1. layered hexagonal (held flat) AlN with Ca on 16.7% of the cation sites and Zr on 16.7% of the cation sites, clamped to the wurtzite phase's (0001) plane at 0% biaxial strain, one quasi-random Al32Ca8Zr8N48 cell: r2SCAN+rVV10 effective coordination number of Al 3.4, d_mean(Al), bond length 1.857 Å, effective coordination number of Ca 4.4, d_mean(Ca), bond length 2.213 Å, effective coordination number of Zr 4.2, d_mean(Zr), bond length 2.059 Å